{"formula": "gas-phase reaction Zr(NMe2)3(NEtMe) → ZrH(NMe2)3 + MeN=CHMe", "xc": "transition-state theory on r2SCAN-D4//PBE0-D3(BJ)", "remark": "not checked against measurements; the saddle lies below the separated products", "log10 k∞ (s⁻¹) at 200 °C": -4.8, "log10 k∞ (s⁻¹) at 300 °C": -1.7, "log10 k∞ (s⁻¹) at 400 °C": 0.6}
{"formula": "the gas-phase reaction BiH2(NHtBu) → BiH + tBuNH2", "xc": "transition-state theory on r2SCAN-D4//PBE0-D3(BJ)", "remark": "not checked against measurements; the products need a change of spin", "log10 k∞ (s⁻¹) at 200 °C": -1.4, "log10 k∞ (s⁻¹) at 300 °C": 1.2, "log10 k∞ (s⁻¹) at 400 °C": 3.0}
{"formula": "the gas-phase reaction ZrCp(OiPr)3 → ZrCp(OH)(OiPr)2 + propene", "xc": "transition-state theory on ωB97M-V//PBE0-D3(BJ)", "remark": "not checked against measurements", "log10 k∞ (s⁻¹) at 200 °C": -16.5, "log10 k∞ (s⁻¹) at 300 °C": -11.3, "log10 k∞ (s⁻¹) at 400 °C": -7.6}
{"formula": "gas-phase reaction Lu(OiPr)3 → Lu(OH)(OiPr)2 + propene", "xc": "transition-state theory on r2SCAN-D4//PBE0-D3(BJ)", "remark": "not checked against measurements", "log10 k∞ (s⁻¹) at 200 °C": -16.2, "log10 k∞ (s⁻¹) at 300 °C": -11.2, "log10 k∞ (s⁻¹) at 400 °C": -7.6}
{"formula": "gas-phase reaction InH3 → InH + H2", "xc": "transition-state theory on CCSD(T)//PBE0-D3(BJ)", "remark": "not checked against measurements", "log10 k∞ (s⁻¹) at 200 °C": -9.7, "log10 k∞ (s⁻¹) at 300 °C": -5.6, "log10 k∞ (s⁻¹) at 400 °C": -2.6}
{"formula": "gas-phase reaction InH2(SiMe3) → InH + SiHMe3", "xc": "transition-state theory on CCSD(T)//PBE0-D3(BJ)", "remark": "not checked against measurements", "log10 k∞ (s⁻¹) at 200 °C": -1.4, "log10 k∞ (s⁻¹) at 300 °C": 0.9, "log10 k∞ (s⁻¹) at 400 °C": 2.6}
{"formula": "gas-phase reaction InH2I → InH + HI", "xc": "transition-state theory on CCSD(T)//PBE0-D3(BJ)", "remark": "not checked against measurements", "log10 k∞ (s⁻¹) at 200 °C": -4.9, "log10 k∞ (s⁻¹) at 300 °C": -1.6, "log10 k∞ (s⁻¹) at 400 °C": 0.6}
{"formula": "gas-phase reaction TeHMe → Te + CH4", "xc": "transition-state theory on PBE0-D3(BJ)", "remark": "not checked against measurements; the products need a change of spin", "log10 k∞ (s⁻¹) at 200 °C": -5.1, "log10 k∞ (s⁻¹) at 300 °C": -1.9, "log10 k∞ (s⁻¹) at 400 °C": 0.3}
{"formula": "the gas-phase reaction BH2(OiPr) → BH + iPrOH", "xc": "transition-state theory on ωB97M-V//PBE0-D3(BJ)", "remark": "not checked against measurements; the saddle lies below the separated products", "log10 k∞ (s⁻¹) at 200 °C": -37.2, "log10 k∞ (s⁻¹) at 300 °C": -27.6, "log10 k∞ (s⁻¹) at 400 °C": -21.4}
{"formula": "the gas-phase reaction ZnEtCl → ZnHCl + C2H4", "xc": "transition-state theory on ωB97M-V//PBE0-D3(BJ)", "remark": "not checked against measurements", "log10 k∞ (s⁻¹) at 200 °C": -11.4, "log10 k∞ (s⁻¹) at 300 °C": -7.1, "log10 k∞ (s⁻¹) at 400 °C": -4.1}
{"formula": "the gas-phase reaction Sn(nPr)Cl3 → SnHCl3 + propene", "xc": "transition-state theory on r2SCAN-D4//PBE0-D3(BJ)", "remark": "not checked against measurements", "log10 k∞ (s⁻¹) at 200 °C": -17.0, "log10 k∞ (s⁻¹) at 300 °C": -11.7, "log10 k∞ (s⁻¹) at 400 °C": -7.9}
{"formula": "gas-phase reaction GeMe3(OEt) → GeHMe3 + MeCHO", "xc": "transition-state theory on ωB97M-V//PBE0-D3(BJ)", "remark": "not checked against measurements", "log10 k∞ (s⁻¹) at 200 °C": -15.5, "log10 k∞ (s⁻¹) at 300 °C": -10.4, "log10 k∞ (s⁻¹) at 400 °C": -6.9}
{"formula": "gas-phase reaction Ba(OtBu)2 → Ba(OH)(OtBu) + Me2C=CH2", "xc": "transition-state theory on PBE0-D3(BJ)", "remark": "not checked against measurements", "log10 k∞ (s⁻¹) at 200 °C": -15.1, "log10 k∞ (s⁻¹) at 300 °C": -10.2, "log10 k∞ (s⁻¹) at 400 °C": -6.7}
{"formula": "gas-phase reaction Hf(NHiPr)(NMe2)3 → HfH(NMe2)3 + HN=CMe2", "xc": "transition-state theory on ωB97M(2)//PBE0-D3(BJ)", "remark": "not checked against measurements; the saddle lies below the separated products", "log10 k∞ (s⁻¹) at 200 °C": -3.9, "log10 k∞ (s⁻¹) at 300 °C": -1.0, "log10 k∞ (s⁻¹) at 400 °C": 1.1}
{"formula": "gas-phase reaction WHBr3 → WBr2 + HBr", "xc": "transition-state theory on PBE0-D3(BJ)", "remark": "not checked against measurements; the products need a change of spin", "log10 k∞ (s⁻¹) at 200 °C": -20.1, "log10 k∞ (s⁻¹) at 300 °C": -14.0, "log10 k∞ (s⁻¹) at 400 °C": -9.8}
{"formula": "gas-phase reaction Hf(NMe2)3(NEt2) → Hf(NHEt)(NMe2)3 + C2H4", "xc": "transition-state theory on ωB97M-V//PBE0-D3(BJ)", "remark": "not checked against measurements", "log10 k∞ (s⁻¹) at 200 °C": -17.4, "log10 k∞ (s⁻¹) at 300 °C": -12.0, "log10 k∞ (s⁻¹) at 400 °C": -8.2}
{"formula": "gas-phase reaction AlEtCl2 → AlHCl2 + C2H4", "xc": "transition-state theory on CCSD(T)//PBE0-D3(BJ)", "remark": "not checked against measurements", "log10 k∞ (s⁻¹) at 200 °C": -5.3, "log10 k∞ (s⁻¹) at 300 °C": -2.2, "log10 k∞ (s⁻¹) at 400 °C": 0.1}
{"formula": "gas-phase reaction NbH(NMe2)4 → Nb(NMe2)3 + HNMe2", "xc": "transition-state theory on CCSD(T)//PBE0-D3(BJ)", "remark": "not checked against measurements; the saddle lies below the separated products; the products need a change of spin", "log10 k∞ (s⁻¹) at 200 °C": -3.9, "log10 k∞ (s⁻¹) at 300 °C": -0.9, "log10 k∞ (s⁻¹) at 400 °C": 1.1}
{"formula": "gas-phase reaction SiH3I → SiH2 + HI", "xc": "transition-state theory on ωB97M-V//PBE0-D3(BJ)", "remark": "not checked against measurements; the saddle lies below the separated products", "log10 k∞ (s⁻¹) at 200 °C": -16.1, "log10 k∞ (s⁻¹) at 300 °C": -10.7, "log10 k∞ (s⁻¹) at 400 °C": -6.9}
{"formula": "the gas-phase reaction SiH3(NiPr2) → SiH(NiPr2) + H2", "xc": "transition-state theory on r2SCAN-D4//PBE0-D3(BJ)", "remark": "not checked against measurements", "log10 k∞ (s⁻¹) at 200 °C": -13.0, "log10 k∞ (s⁻¹) at 300 °C": -8.4, "log10 k∞ (s⁻¹) at 400 °C": -5.2}
{"formula": "gas-phase reaction TiCp(OiPr)3 → TiCp(OH)(OiPr)2 + propene", "xc": "transition-state theory on r2SCAN-D4//PBE0-D3(BJ)", "remark": "not checked against measurements", "log10 k∞ (s⁻¹) at 200 °C": -11.8, "log10 k∞ (s⁻¹) at 300 °C": -7.4, "log10 k∞ (s⁻¹) at 400 °C": -4.3}
{"formula": "gas-phase reaction Mo(NEtMe)4 → Mo(NHMe)(NEtMe)3 + C2H4", "xc": "transition-state theory on ωB97M(2)//PBE0-D3(BJ)", "remark": "not checked against measurements", "log10 k∞ (s⁻¹) at 200 °C": -17.5, "log10 k∞ (s⁻¹) at 300 °C": -12.0, "log10 k∞ (s⁻¹) at 400 °C": -8.1}
{"formula": "the gas-phase reaction AsH2(OEt) → AsH3 + MeCHO", "xc": "transition-state theory on ωB97M-V//PBE0-D3(BJ)", "remark": "not checked against measurements", "log10 k∞ (s⁻¹) at 200 °C": -18.1, "log10 k∞ (s⁻¹) at 300 °C": -12.6, "log10 k∞ (s⁻¹) at 400 °C": -8.7}
{"formula": "the gas-phase reaction PH2(hmds) → PH + SiMe3(NHSiMe3)", "case": "hmds: bis(trimethylsilyl)amido", "xc": "transition-state theory on PBE0-D3(BJ)", "remark": "not checked against measurements; the products need a change of spin", "log10 k∞ (s⁻¹) at 200 °C": -11.0, "log10 k∞ (s⁻¹) at 300 °C": -6.7, "log10 k∞ (s⁻¹) at 400 °C": -3.7}
{"formula": "the gas-phase reaction Zr(iPr)(NMe2)3 → ZrH(NMe2)3 + propene", "xc": "transition-state theory on PBE0-D3(BJ)", "remark": "not checked against measurements", "log10 k∞ (s⁻¹) at 200 °C": -1.6, "log10 k∞ (s⁻¹) at 300 °C": 0.9, "log10 k∞ (s⁻¹) at 400 °C": 2.7}
{"formula": "gas-phase reaction Be(OEt)2 → BeH(OEt) + MeCHO", "xc": "transition-state theory on ωB97M-V//PBE0-D3(BJ)", "remark": "not checked against measurements; the saddle lies below the separated products", "log10 k∞ (s⁻¹) at 200 °C": -7.3, "log10 k∞ (s⁻¹) at 300 °C": -3.6, "log10 k∞ (s⁻¹) at 400 °C": -1.1}
{"formula": "gas-phase reaction ZrCl3(NiPr2) → ZrHCl3 + iPrN=CMe2", "xc": "transition-state theory on ωB97M(2)//PBE0-D3(BJ)", "remark": "not checked against measurements; the saddle lies below the separated products", "log10 k∞ (s⁻¹) at 200 °C": -5.9, "log10 k∞ (s⁻¹) at 300 °C": -2.5, "log10 k∞ (s⁻¹) at 400 °C": -0.1}
{"formula": "the gas-phase reaction ZnH(NH2) → Zn + NH3", "xc": "transition-state theory on r2SCAN-D4//PBE0-D3(BJ)", "remark": "not checked against measurements", "log10 k∞ (s⁻¹) at 200 °C": -14.9, "log10 k∞ (s⁻¹) at 300 °C": -9.9, "log10 k∞ (s⁻¹) at 400 °C": -6.4}
{"formula": "gas-phase reaction SiH3Me → SiHMe + H2", "xc": "transition-state theory on CCSD(T)//PBE0-D3(BJ)", "remark": "not checked against measurements", "log10 k∞ (s⁻¹) at 200 °C": -14.6, "log10 k∞ (s⁻¹) at 300 °C": -9.5, "log10 k∞ (s⁻¹) at 400 °C": -6.0}
{"formula": "gas-phase reaction BH2(OH) → BH + H2O", "xc": "transition-state theory on CCSD(T)//PBE0-D3(BJ)", "remark": "not checked against measurements", "log10 k∞ (s⁻¹) at 200 °C": -38.3, "log10 k∞ (s⁻¹) at 300 °C": -29.2, "log10 k∞ (s⁻¹) at 400 °C": -22.7}
{"formula": "the gas-phase reaction Cd(OiPr)2 → Cd(OH)(OiPr) + propene", "xc": "transition-state theory on CCSD(T)//PBE0-D3(BJ)", "remark": "not checked against measurements", "log10 k∞ (s⁻¹) at 200 °C": -13.8, "log10 k∞ (s⁻¹) at 300 °C": -8.9, "log10 k∞ (s⁻¹) at 400 °C": -5.4}
{"formula": "gas-phase reaction AsH2(tBu) → AsH + isobutane", "xc": "transition-state theory on r2SCAN-D4//PBE0-D3(BJ)", "remark": "not checked against measurements; the products need a change of spin", "log10 k∞ (s⁻¹) at 200 °C": -8.4, "log10 k∞ (s⁻¹) at 300 °C": -4.6, "log10 k∞ (s⁻¹) at 400 °C": -1.9}